M'-type LuTaO<sub>4</sub>, +2.4% biaxial strain parallel to (100), zero out-of-plane strain by DD-RSH-CAM -> computed minimum direct energy gap 7.282 eV